ZnTe (zinc telluride), Si_Zn defect / r2SCAN+rVV10 with HSE06 band edges (remark: a charge may not be stable) / zero-phonon line (ZPL) for electron capture at q = +1 1.26 eV / E_rel (e⁻ capture at q = +1) 0.42 eV / spectral width of the emission at room temperature (e⁻ capture, initial q = +1) 0.35 eV
Os in P6₃/mmc, substitutional Nb solute on the Os site at the (0001) deformation fault (I2) / RPBE on r2SCAN geometries (remark: not checked against measurements) / segregation energy at the site closest to the fault plane (negative = bound) -0.254 eV
diffusion of the Ru self-interstitial along the coincidence interface of RuAl(110) with Ti(0001), matched at 10:18 surface cells, rotated by 5.3°, Ti strained by -2.2% and -4.2% / DFT (r2SCAN) (remark: this method missed its lab check; an idealized interface) / ΔE_seg (reference: same defect in bulk RuAl, negative = segregation favored) -4.32 eV
bare wurtzite ZnO(10-10), ordered monolayer of the phosphonic acid C7H9O3P (R-PO(OH)2 → RPO3H* + H*, R = benzyl, H* on a surface anion) / optB88-vdW on rev-vdW-DF2 geometries (remark: this kind of calculation missed its lab check; at one density or more, protons moved, so the layer isn't quite the equation's product) / packing density with the lowest energy per molecule among 2.39, 2.98 and 3.98 2.39 molecules/nm²
MoOCl₄ on clean Ir(111), coverage 0.98 per nm², reacted: split into MoOCl3 (on Ir) and Cl (on Ir), 1 Mo-Cl bond opened / r2SCAN+rVV10 (remark: this method missed its lab check; other products may be lower) / E_ads for reactive adsorption from the gas phase (negative if exothermic) -3.80 eV
the reaction SiH2OCH(CH2N(CH3)2)(CH3)* → SiHOCH(CH2N(CH3)2)(CH3)* + H* on Ni/Si-terminated NiSi(111) / harmonic transition-state theory on RPBE//rev-vdW-DF2 (remark: the surface itself rearranges; the barrier may be too low, as DFT didn't follow the whole path) / log10 of the reverse rate constant in s⁻¹ at 300 °C, per site at unit coverages 7.7
amorphous In-Zn oxide (In:Zn = 1:2), 12 non-hydroxyl O atoms (those within 4 Å of the defect) at interstitial H (charge +1; as a hydroxyl; nearest metals Zn at 2.5 Å, In at 2.5 Å, In at 2.7 Å, In at 2.7 Å and In at 2.8 Å) / DFT (r2SCAN) (remark: not checked against measurements; a learned potential made the glass; without the cell's charged background, about 0.2 eV higher per unit of positive charge) / mean O 1s ΔBE (initial state, same atoms, defective minus defect-free) 0.12 eV
interstitial H near the interface of pseudomorphic Si on Si0.75Ge0.25(001), 8.2 Å into the Si0.75Ge0.25 from interface 1, bonded to 2 Si at charge +1, bonded to 1 Si at charge -1 / hybrid DFT (HSE06) (remark: one site in one model; this method missed its lab check) / isotropic 29Si hyperfine parameter at the most spin-polarized atom in charge state 0 -119.4 MHz
slab of Si(111) whose top-layer atoms are each capped with one H, etch step (*Si)3Si• + COF2(g) → (*Si)3SiF + COF(g) (the dangling bond taking F from COF2), 1.15 nm² cell / HSE06-D3(BJ)//r2SCAN+rVV10 (remark: its k-points omit Γ, so the gap may be too wide) / bottom of the slab's unoccupied states relative to vacuum at the end of the step, with any evolved gas removed -3.66 eV
Ce-doped polar orthorhombic ZrO₂ (Pca2₁) with Ce on 6.25% of cation sites, (111) film at +1% biaxial strain, one quasi-random Zr30Ce2O64 cell, single domain, axis 1 the long one and 3 along the polarization as counted from fluorite / DFT (r2SCAN) (remark: not checked against measurements) / C44 80 GPa / C55 69 GPa / C66 105 GPa
interstitial C in a bcc W Σ27 (1 4̄ 1)/(1̄1 4̄ 5) asymmetric GB with 35.4° misorientation, site ranked 3 of 77 from the most stable by a learned potential, 0.78 solute atoms per nm² / r2SCAN + Landauer transport (remark: this method missed its lab check on pure metals' clean boundaries; the solute changed the boundary's structure) / excess specific resistance relative to the clean boundary 0.074 fΩ m² / ASR (area-specific resistance) 1.53 fΩ m² / average electron reflection coefficient, incident from the (1 4̄ 1) grain 57.2 % / average electron reflection coefficient, incident from the (1̄1 4̄ 5) grain 56.1 % / Landauer conductance per unit area 0.3712 ×10¹⁵ S/m²
beta-Ga₂O₃ (C2/m) containing 1.6×10²¹ hydrogen atoms per cubic centimeter in place of 2.78% of its oxygen atoms, periodic array of neutral dopants, site beside 3 Ga (1 of them tetrahedral), at the undoped r2SCAN lattice, site symmetry m, no spin-orbit coupling / LAK on r2SCAN geometries (remark: not checked against measurements; another form is close in energy, and other methods may prefer it) / Fermi velocity relative to that of the undoped band, corrected for supercell zone folding 0.77 / retained spectral weight (unfolded band, Fermi surface) 74 % / proportion of the band's wavefunction weight on H sites at E = EF 0.7 % / projected weight of the undoped band on the atom to be replaced, at the Fermi surface 1.4 %